First-principles data

Crystal; Space group; System; Theory; Remark; Result
single Pb adatom on the Au(111) surface; -; -; transition-state theory on r2SCAN+rVV10; this method missed its lab check on barriers; "hopping rate per path in the easiest direction at 25 °C 2.3e+10 s⁻¹; hopping rate per path in the easiest direction at 100 °C 5.1e+10 s⁻¹"
HfZrO4 (HZO); No. 7; Zr-site La neighboring Hf-site W, polar orthorhombic phase, Hf and Zr in alternate (001) planes, charge -3, spin 1, about C1 symmetry, nucleus: O with 1 Hf at 2.02 Å, 1 W at 2.10 Å and 1 La at 2.40 Å, 2.1 Å from the atom with the most spin; DFT-HSE06; -; "¹⁷O A-tensor eigenvalue of smallest magnitude -1.23 MHz; intermediate-magnitude principal value of the ¹⁷O hyperfine tensor 4.20 MHz; ¹⁷O HFC principal value A_ii (greatest in magnitude) -4.71 MHz; core contribution to the ¹⁷O Fermi contact term 2.37 MHz"
a-In–Ga–Zn–O with cation ratio In:Ga:Zn = 2:1:1; -; O atom (bonded to 1 In, 1 Ga and 1 Zn at 1.81 to 2.05 Å), sample 8, generated by quenching, no defect introduced; HSE06 on r2SCAN geometries; "such values missed their lab check; a learned potential made the glass"; oxygen-17 quadrupolar coupling C_Q 4.69 MHz
amorphous In-Ga-Zn oxide (In:Ga:Zn = 3:2:1); -; In atom (bonded to 6 O at 2.07 to 2.54 Å), defect-free, quenched sample 4; HSE06 on r2SCAN geometries; "such values missed their lab check, which had only other elements; a learned potential made the glass"; ¹¹⁵In C_Q -196 MHz
Cl_O in amorphous In-Ga-Zn-O (In:Ga:Zn = 2:3:1); -; in place of an O atom that had two Ga neighbors at 1.84 and 1.85 Å and one In neighbor at 2.16 Å; DFT-r2SCAN; "a learned potential made the glass; not checked against measurements; one site in one model"; Fermi level, counted upwards from the conduction band minimum, at which the ion takes two electrons and parts into a neutral O vacancy and a distant ion (charge +1) 0.21 eV
Ir(acac)(CO)2* → Ir(acac)(CO)* + CO* on Ir(111) (O precoverage 7.4 nm⁻²); -; 1.61 nm² cell, acac: acetylacetonate; harmonic transition-state theory on optB88-vdW//rev-vdW-DF2; "the same calculation in rev-vdW-DF2 missed its lab check on clean surfaces' barriers; may be too fast, as any rise to the separated fragments isn't counted"; "lg(k_fwd/s⁻¹) at 200 °C 7.3; lg(k_fwd/s⁻¹) at 300 °C 8.2; lg(k_fwd/s⁻¹) at 400 °C 8.9; log10 γ (reaction probability per gas-phase collision with the surface, no blocking by the layer, 300 °C) 0.0"
CO(a) → C(a) + O(a) over the Hf/N-terminated HfN(100) facet; -; -; RPBE//rev-vdW-DF2; not checked against measurements; ΔE_rxn (species adsorbed separately) -0.10 eV
(111) surface of copper, initially bare, with 4.6 iodine atoms added per square nanometer; -; recoil ejection of CuI from the surface, CuI incl. shared ligands, outward surface-normal recoil of 6.109 eV (one trajectory), 9 Cu-Cu and 2 I-Cu surface bonds, Cu 2.22 Å below the top atom, 0.66 nm² cell, 0 K; r2SCAN molecular dynamics; -; "highest force resisting detachment of CuI from the surface 1.53 eV/Å; outward z-displacement of CuI at the point of maximum force 0.470 Å; ejection angle from the surface normal as the CuI clears the surface 54 deg; in-plane COM kinetic energy of the outgoing CuI as it escapes the surface 0.34 eV; ro-vibrational KE of CuI upon detachment from the surface 0.06 eV; total kinetic energy of the slab atoms at the moment the CuI comes clear 0.76 eV"
near-surface O diffusion into the Si-terminated NiSi2(111) slab; -; 5.9 O/nm² (3/cell), weakest-bound adatom, surface → subsurface (≤ 2.58 Å deep), most stable site of each, rest on the surface; RPBE on rescaled rev-vdW-DF2 geometries; "not checked against measurements; the layer reconstructs the surface, and other reconstructions may be lower; metastable, as a structure with a displaced host atom lies lower; the saddle leads to a state with a displaced host atom; not the effective barrier, as the route passes a lower minimum that would trap the atom"; transition-state energy relative to the initial state, excluding zero-point energy 1.09 eV
4H-SiC; P63mc; Os on Si's site, 4H polytype, charge +2, spin 1, on the quasi-cubic site of Si, about C3v symmetry, nucleus: Os with 4 C at 1.94 Å, part of the defect and with the most spin; DFT-HSE06; -; "N↑ − N↓ in the atom's Voronoi cell 1.196 electrons; atomic s spin population ρ_s (PAW sphere) 0.090 electrons; p-orbital spin population in the atom's PAW sphere 0.004 electrons; d-orbital spin population in the atom's PAW sphere 1.184 electrons; N_f↑ − N_f↓ in the atom's PAW sphere -0.010 electrons"
single H adatom on the Al(110) surface; -; -; transition-state theory on r2SCAN+rVV10; this method missed its lab check on barriers; "hopping rate per path in the easiest direction at 25 °C 4.5e+08 s⁻¹; hopping rate per path in the easiest direction at 100 °C 3.3e+09 s⁻¹; hopping rate per path in the easiest direction at 250 °C 3.3e+10 s⁻¹; hopping rate per path in the easiest direction at 400 °C 1.2e+11 s⁻¹"
GaN (gallium nitride); -; Ga-site In neighboring interstitial H, most favourable atomic arrangement for each defect charge; DFT-HSE06; not checked against measurements; "change in defect formation energy at -1.5% volumetric strain under hydrostatic deformation, charge state +1, Fermi level at the VBM 197 meV; change in defect formation energy at +1.5% volumetric strain under hydrostatic deformation, charge state +1, Fermi level at the VBM -191 meV; formation enthalpy change of the defect in charge state +1 with -2% equibiaxial strain in the (001) plane, Fermi energy at the valence-band edge 429 meV; formation enthalpy change of the defect in charge state +1 with +2% equibiaxial strain in the (001) plane, Fermi energy at the valence-band edge -285 meV; change in defect formation energy at -1% strain under uniaxial stress along [100] for charge state +1, most favorable orientation, Fermi level at the VBM 92 meV; change in defect formation energy at +1% strain under uniaxial stress along [100] for charge state +1, most favorable orientation, Fermi level at the VBM -69 meV"
ligand elimination from Ti(N(CH3)2)4* to Ti(N(CH3)2)3* + N(CH3)2* on the I-covered (5.5 per nm²) Si-terminated (111) face of C54-TiSi2; -; surface cell area 1.82 nm²; r2SCAN+rVV10//rev-vdW-DF2; "the same calculation in rev-vdW-DF2 missed its lab check on clean surfaces' barriers; the barrier may be too high, as the path starts above the reactants' lowest state; the layer rearranges into a higher form than its reference, and a lower one may exist; the clean surface was searched harder than the layer; it binds differently on the clean surface"; E_TS(covered) − E_TS(clean), both relative to the gas phase 1.10 eV
monoclinic ZrO2; P21/c; Sc on Zr's site, charge +1, spin 1, about C1 symmetry, nucleus: O with 3 Zr at 2.06 to 2.14 Å, 2.73 Å from the atom with the most spin; PBEsol on HSE06 geometries; a lower, rearranged state exists; "¹⁷O isotropic hyperfine coupling constant -1.66 MHz; electron–nuclear dipolar coupling constant T for ¹⁷O (A∥ = A_iso + 2T) -4.95 MHz; nuclear quadrupole coupling constant of ¹⁷O 0.93 MHz; N↑ − N↓ in the atom's Voronoi cell 0.064 electrons"
AlSc; No. 221; migration of the B interstitial, P_B2H6 = P_H2 = 1 bar, hypothetical dilute solution with compound formation suppressed; RPBE + harmonic transition-state theory on rescaled r2SCAN geometries and vibrations; "not checked against measurements; the whole cell distorts at a saddle, so it may depend much on the cell's size"; log₁₀[Φ/(atoms m⁻¹ s⁻¹)] at 100 °C 7.0
reaction 2 AlH3(N(CH3)3)(g) + WO2Cl2(g) → W(s) + 2 AlCl(g) + 4/3 N(CH3)3(g) + 2 CO(g) + 6 H2(g) + 1/3 N2(g); -; -; ωB97M(2) with measured sublimation enthalpies; the same calculation in ωB97M-V missed its lab check; ΔH(298 K) of reaction 4.84 eV
alpha-quartz SiO2; P3221; Al on Si's site next to interstitial Na, charge -1, spin 1/2, about C1 symmetry, nucleus: O with 2 Si at 1.59 to 1.73 Å and 1 Na at 2.43 Å, 1.73 Å from the atom with the most spin; PBEsol on HSE06 geometries; this charge is never the stable one; "¹⁷O isotropic hyperfine coupling constant -32.1 MHz; electron–nuclear dipolar coupling constant T for ¹⁷O (A∥ = A_iso + 2T) -2.32 MHz; nuclear quadrupole coupling constant of ¹⁷O -4.87 MHz; N↑ − N↓ in the atom's Voronoi cell 0.022 electrons"
otherwise clean Ge(001)-2×1; -; reaction Br* + H* → HBr(g) (recombinative desorption) at facing atoms of two dimer rows (Ge-Br and Ge-H), 2.56 nm² cell; r2SCAN+rVV10; not checked against measurements; reaction energy including product desorption 1.83 eV
Ti(OiPr)4 adsorbed on bare rutile TiO2(110); -; molecular adsorbate, areal density 0.65 nm⁻²; HSE06-D3//r2SCAN+rVV10; "not checked against measurements; depends on the slab's thickness; at best metastable, as a reacted form is lower in r2SCAN+rVV10"; binding energy to the surface (negative if bound) -2.86 eV
bare amorphous Al2O3 surface; -; ligand transfer O* + COF2 → O-COF* + F*, which hands F to a top Al atom (originally bonded to 3 O), 1.11 nm² surface cell; rev-vdW-DF2//r2SCAN+rVV10; "not checked against measurements; a higher saddle may lie on the way; one patch of a glass that a learned potential made; the saddle covers only a later part of the step; the saddle covers only part of the step"; activation energy of the reverse reaction 1.09 eV
hydroxylated bixbyite In2O3(111) with 3.4×10¹⁴ cm⁻² bridging OH groups; -; reaction O-H* + InBr3 → O-InBr2* + HBr (first ligand exchange), 1.78 nm² surface cell; transition-state theory on r2SCAN+rVV10; "this method missed its lab check on barriers; the products lie above the transition state; the saddle may be that of another motion"; "log₁₀ of the first-order rate constant for reaction from the adsorbed state, in s⁻¹, at 100 °C -12.1; log₁₀ of the first-order rate constant for reaction from the adsorbed state, in s⁻¹, at 200 °C -6.6; log₁₀ of the first-order rate constant for reaction from the adsorbed state, in s⁻¹, at 300 °C -2.9; log₁₀ of the first-order rate constant for reaction from the adsorbed state, in s⁻¹, at 400 °C -0.4"
the reaction Cu(hfac)(cod)(g) + 2 Al(CH3CH(CH2)CH3)3(g) → CuAl2(s) + cod(g) + 3/5 CF2CCHCCF(g) + 11/10 CH3CH(CH3)CH3(g) + 49/10 CH3C(CH2)CH3(g) + 2 CO(g) + 21/5 HF(g); -; cod: 1,5-cyclooctadiene, hfac: hexafluoroacetylacetonate; rev-vdW-DF2; this method missed its lab check, putting depositions too far uphill; "reaction energy without zero-point or thermal corrections 5.45 eV; reaction Gibbs energy at 200 °C with all gaseous species at partial pressures of 1 bar -3.45 eV; reaction Gibbs energy at 300 °C with all gaseous species at partial pressures of 1 bar -5.16 eV; reaction Gibbs energy at 400 °C with all gaseous species at partial pressures of 1 bar -6.86 eV"
threefold-coordinated Ga atom with one dangling bond and three N neighbours, near the interface between SiO2 and the polar faces of Al0.25Ga0.75N; -; 0.6 Å into the Al0.25Ga0.75N from interface 1, the metal face, (0001), of Al0.25Ga0.75N against SiO2, total charge 0, reaction: among the atoms of Ga-H + HCl, a step that breaks Ga-O, Ga-H and Cl-H and forms Al-Cl and H-H; HISS; "one path at one site in one model; an end point may not be fully relaxed; may include a change elsewhere in the stack; not checked against measurements"; ΔE_IS relative to a lone neutral passivated DB and HCl gas 0.84 eV
gaseous InMe2(SH); -; name: dimethyl(sulfanyl)indium; G0W0@ωB97X-D3(BJ)//ωB97X-D3(BJ); not checked against measurements; "binding energy of occupied level 2 counted down from the HOMO, degenerate levels counted once 9.7 eV; binding energy of occupied level 3 counted down from the HOMO, degenerate levels counted once 9.9 eV; binding energy of occupied level 4 counted down from the HOMO, degenerate levels counted once 12.8 eV; binding energy of occupied level 5 counted down from the HOMO, degenerate levels counted once 14.1 eV; binding energy of occupied level 6 counted down from the HOMO, degenerate levels counted once 14.1 eV; binding energy of occupied level 7 counted down from the HOMO, degenerate levels counted once 21.7 eV"